DFT results

[r²SCAN+rVV10] CeSb2 (111) (space group Cmce), outermost layer Sb, subsurface Ce and Ce: Δz of surface Sb (positive away from the slab center) = -0.08 Å
[r²SCAN with HSE06 band edges] InAlO3 (space group P6_3/mmc), vacant oxygen site (VO), Wyckoff position 4f (1/3, 2/3, 0.09), most favorable growth conditions for the defect (remark: further charges may be stable): formation energy with the Fermi level at midgap = 0.73 eV
[HSE06] K3GaTe3 (010) (space group P2_1/c), outermost layer KTe, subsurface KTe and K, from the bulk band edges: conduction band minimum below the vacuum level = 2.5 eV
[r²SCAN+rVV10] BaLaCuTe3 (001) (space group Pnma), outermost layer Ba, subsurface Te: surface energy per unit area = 0.6 J m⁻²
[r²SCAN with HSE06 band edges] SrCuInS3 (space group P21/m), Mg on In's site, in the growth that favours it most (remark: further charges may be stable): formation energy in the -1 charge state with the Fermi level at the valence band maximum = 0.50 eV
[r²SCAN+rVV10 with HSE06 band edges] HgCd2SeS2 (space group Cmc2_1), lanthanum dopant on a mercury site (LaHg): trap level E_t − E_v (+/0) = 1.38 eV, trap depth E_c − E_t (+/0) = 0.01 eV
[HSE06] hexagonal La2O3 (space group P-3m1), vacancy of La next to a vacancy of O (remark: the host may rearrange around v_La–v_O(+2); a lower state of v_La–v_O(+2) may be missing; the host may rearrange around v_La(0)): association energy for Fermi level at the host's own trapped hole's level (positive = bound) = 0.92 eV
[r²SCAN with HSE06 band edges] Ba2CaUO6 (space group C2/m), vacant barium site (VBa), optimal growth conditions for forming the defect: formation energy in the +1 charge state with the Fermi level at the valence band maximum = 2.91 eV, formation energy in the -2 charge state with the Fermi level at the valence band maximum = 5.49 eV
[HSE06] monoclinic HfO2 (space group P2_1/c), tantalum-lanthanum pair (TaHf–LaHf): association energy for La_Hf (q = 0) + Ta_Hf (q = +1) -> (La_Hf-Ta_Hf) (q = +1) (positive = bound) = 0.19 eV, association energy for La_Hf (q = -1) + Ta_Hf (q = +1) -> (La_Hf-Ta_Hf) (q = 0) (positive = bound) = 0.34 eV, association energy for La_Hf (q = -1) + Ta_Hf (q = 0) -> (La_Hf-Ta_Hf) (q = -1) (positive = bound) = 0.14 eV, association energy for La_Hf (q = -1) + Ta_Hf (q = -1) -> (La_Hf-Ta_Hf) (q = -2) (positive = bound) = -0.05 eV
[r²SCAN with HSE06 band edges] HgBeS2 (space group Pna2_1), antisite sulfur on the mercury sublattice (SHg): trap level E_t − E_v (2+/+) = 0.26 eV, trap depth E_c − E_t (2+/+) = 2.31 eV, trap level E_t − E_v (+/0) = 0.80 eV, trap depth E_c − E_t (+/0) = 1.77 eV, trap level E_t − E_v (0/−) = 1.57 eV, trap depth E_c − E_t (0/−) = 1.01 eV
[r²SCAN] KVP2S7 (001) (space group C2), outermost layer half a layer of K, subsurface S: computed E_gap at the surface = 0.86 eV
[r²SCAN] BaY4S6 (100) (space group Cmcm), outermost layer BaY4S6, subsurface BaY4S6: direction-averaged surface stress (tensile positive) = 0.6 N/m
[r²SCAN+rVV10] NbIrS4 (013) (space group Pmn2_1), outermost layer S, subsurface S, NbS (out of Nb2S), half a layer of S, S, IrS (out of IrS2), Nb, S and Ir2S2, from the bulk band edges: conduction band minimum below the vacuum level = 5.5 eV
[r²SCAN+rVV10] C24H24Cl6Cu2N4O8 (space group P-1), (001) surface, ending in H (out of CuO2H3) over C, N, H (out of CH), C (out of CCl), N, CH, C, C, C (out of CCl) and H, from the bulk band edges: conduction band minimum below the vacuum level = 4.0 eV
[r²SCAN] K2NiF4-type Ca2SiO4 (001), outermost layer O, subsurface Ca, from the bulk band edges: E_vac − E_VBM = 4.1 eV
[HSE06] Pb2CoWO6 (10-1) (space group C2/m), outermost layer 2 O, subsurface O, from the bulk band edges: E_vac − E_VBM = 6.3 eV
[r²SCAN with HSE06 band edges] SrSc2F8 (space group C2/m), Tm on Sr's site (remark: further charges may be stable): number of unpaired electrons outside 4f shells in charge state +1 = 0.00, number of unpaired electrons outside 4f shells in charge state 0 = 1
[HSE06] SnGeS3 (space group P2_1/c), antisite sulfur on the germanium sublattice (SGe): trap level E_t − E_v (2+/0) = 0.64 eV, trap depth E_c − E_t (2+/0) = 1.52 eV, trap level E_t − E_v (0/2−) = 0.84 eV, trap depth E_c − E_t (0/2−) = 1.32 eV
[DD-RSH-CAM] gamma-Si3N4 (space group Fd-3m), antisite silicon on the nitrogen sublattice (SiN): trap level E_t − E_v (3+/2+) = 2.83 eV, trap depth E_c − E_t (3+/2+) = 2.56 eV, trap level E_t − E_v (2+/+) = 3.08 eV, trap depth E_c − E_t (2+/+) = 2.31 eV, trap level E_t − E_v (+/0) = 3.44 eV, trap depth E_c − E_t (+/0) = 1.95 eV
[r²SCAN+rVV10 with HSE06 band edges] CdIn4As4Se (space group R3m), Mg on In's site, site 3a at 0 0 0.6: trap level E_t − E_v (0/−) = 0.04 eV, trap depth E_c − E_t (0/−) = 0.39 eV
[r²SCAN with HSE06 band edges] MgGa2SiN4 (space group I-42m), vacant nitrogen site (VN), optimal growth conditions for forming the defect: formation energy in the +3 charge state with the Fermi level at the valence band maximum = -1.14 eV, formation energy in the +2 charge state with the Fermi level at the valence band maximum = -0.55 eV, formation energy in the +1 charge state with the Fermi level at the valence band maximum = 0.22 eV, formation energy in the 0 charge state with the Fermi level at the valence band maximum = 3.47 eV, formation energy in the -1 charge state with the Fermi level at the valence band maximum = 7.27 eV, formation energy in the -2 charge state with the Fermi level at the valence band maximum = 11.89 eV
[r²SCAN] LaSn (001) (space group Cmcm), outermost layer LaSn, subsurface LaSn: Δz of surface La (positive away from the slab center) = 0.00 Å, Δz of surface Sn (positive away from the slab center) = 0.10 Å
[HSE06] CuGa3P2Se2 (space group P-4m2), (001) surface, ending in half a plane of Cu over Se, from the bulk band edges: conduction band minimum below the vacuum level = 3.6 eV
[HSE06] AgSnO(AsO4) (space group C2/c), (11-1) surface, outermost layer O, subsurface Sn, from the bulk band edges: conduction band minimum below the vacuum level = 4.9 eV